Calculated properties

In₂Nb₃ZrC₂ (P3m1, no. 156) by r²SCAN => ε1 at 633 nm 7.9, imaginary dielectric function ε2(633 nm) 19
InNb₄C₂P (P-6m2, no. 187) by r²SCAN => ε1 at 633 nm 8.5, imaginary dielectric function ε2(633 nm) 19
Pd₄Mg₂Ca₃ (C2/m, no. 12) by r²SCAN => ε1 at 633 nm -6.0, imaginary dielectric function ε2(633 nm) 8.7
PtSc₃N (Pnma, no. 62) by r²SCAN => ε1 at 633 nm 2.4, imaginary dielectric function ε2(633 nm) 8.9
Mg2NiIn3 (Cmcm) by r²SCAN => ε1 at 633 nm -5.1, imaginary dielectric function ε2(633 nm) 34
AgCuSc₄ (F-43m, no. 216) by r²SCAN => ε1 at 633 nm -1.4, imaginary dielectric function ε2(633 nm) 23
C15 V₂Ta by r²SCAN => ε1 at 633 nm 5.7, imaginary dielectric function ε2(633 nm) 44
Mg₆SrGe₂ (P4/mmm, no. 123) by r²SCAN => ε1 at 633 nm -5.2, imaginary dielectric function ε2(633 nm) 32
Y3Mg3PtSi2 (P-62m) by r²SCAN => ε1 at 633 nm 0.36, imaginary dielectric function ε2(633 nm) 21
NiScC (P4₂/mmc, no. 131) by r²SCAN => ε1 at 633 nm 2.3, imaginary dielectric function ε2(633 nm) 13
CdPtPd₂ (Cmmm, no. 65) by r²SCAN => ε1 at 633 nm -11, imaginary dielectric function ε2(633 nm) 17
Pd₁₄TaZr (P4/mmm, no. 123) by r²SCAN => ε1 at 633 nm -1.2, imaginary dielectric function ε2(633 nm) 37